DFT results

Within MACE-MPA-0 (machine-learned potential), InLaTe₂ (space group #160) is found to have an elastic tensor component C44 of 9.35 GPa, a Voigt-Reuss-Hill Poisson ratio ν_VRH of 0.281, a longitudinal wave velocity of the polycrystalline aggregate of 2.641 km/s, a polycrystalline transverse sound velocity of 1.458 km/s and a Debye temperature from elastic constants of 143.6 K.
Within rVV10, W₂TiMoS₈ (space group #156) is found to have an elastic tensor component C44 of 10.83 GPa and a Voigt-Reuss-Hill Poisson ratio ν_VRH of 0.260.
Within PET-OMat-S (machine-learned potential), NaBC (space group #187) is found to have an elastic tensor component C44 of 46.95 GPa, a Voigt-Reuss-Hill Poisson ratio ν_VRH of 0.191, a longitudinal wave velocity of the polycrystalline aggregate of 10.27 km/s, a polycrystalline transverse sound velocity of 6.345 km/s and a Debye temperature from elastic constants of 978.8 K.
Within MACE-MPA-0 (machine-learned potential), NiFe₂ZnN (space group #123) is found to have an elastic tensor component C44 of 64.90 GPa, a Voigt-Reuss-Hill Poisson ratio ν_VRH of 0.305, a longitudinal wave velocity of the polycrystalline aggregate of 5.761 km/s, a polycrystalline transverse sound velocity of 3.050 km/s and a Debye temperature from elastic constants of 458.1 K.
Within PET-OMat-S (machine-learned potential), MoSiGe (space group #153) is found to have an elastic tensor component C44 of 114.1 GPa, a Voigt-Reuss-Hill Poisson ratio ν_VRH of 0.240, a longitudinal wave velocity of the polycrystalline aggregate of 6.539 km/s, a polycrystalline transverse sound velocity of 3.826 km/s and a Debye temperature from elastic constants of 518.4 K.
Ga₂Al₃As₄P (space group #160) was studied in PET-OMat-S (machine-learned potential), where its elastic tensor component C44 equals 36.33 GPa, its Voigt-Reuss-Hill Poisson ratio ν_VRH equals 0.245, its calculated Vickers hardness (empirical relation) equals 6.192 GPa, its longitudinal wave velocity of the polycrystalline aggregate equals 5.530 km/s, its polycrystalline transverse sound velocity equals 3.215 km/s and its Debye temperature from elastic constants equals 373.1 K.
Within DFT-HSE06, MgRhPdZn (space group #216) is found to have an elastic tensor component C44 of 82.54 GPa, a Voigt-Reuss-Hill Poisson ratio ν_VRH of 0.286, a longitudinal wave velocity of the polycrystalline aggregate of 5.166 km/s, a polycrystalline transverse sound velocity of 2.826 km/s and a Debye temperature from elastic constants of 386.5 K.
Cu2Si (space group P4/nmm) was studied in PET-OMat-S (machine-learned potential), where its elastic tensor component C44 equals 15.33 GPa, its Voigt-Reuss-Hill Poisson ratio ν_VRH equals 0.380, its longitudinal wave velocity of the polycrystalline aggregate equals 5.015 km/s, its polycrystalline transverse sound velocity equals 2.209 km/s and its Debye temperature from elastic constants equals 316.5 K.